Simulation summary

When LiScGeO4 (Pnma) is calculated with r2SCAN, the calculated VBM–CBM gap is 4.79 eV. We ran HSE06 on LiSrVF6 (lithium strontium vanadium fluoride) (P-31c) and found that its calculated VBM–CBM gap is 3.71 eV. We ran r2SCAN0 on SrCd3O4 (strontium cadmium oxide) (Cmmm) and found that its calculated VBM–CBM gap is 2.56 eV. When Cu2Ag7 intermetallic (I4/mmm) is calculated with r2SCAN, the calculated VBM–CBM gap is 0.00 eV. When Ru7B3 (P63mc) is measured, the band gap is 0 eV (a metal, no gap). We ran r2SCAN on Ru7B3 (P63mc) and found that its calculated VBM–CBM gap is 0.00 eV. When Mg2HgCdSe4 (I-42m) is calculated with an optimally tuned hybrid with spin-orbit coupling, the calculated VBM–CBM gap is 2.46 eV. When Ga2AlAsTe3 (Cm) is calculated with TASK, the calculated VBM–CBM gap is 0.99 eV. We ran r2SCAN on Tc3Ru intermetallic (Pm-3m) and found that its calculated VBM–CBM gap is 0.00 eV.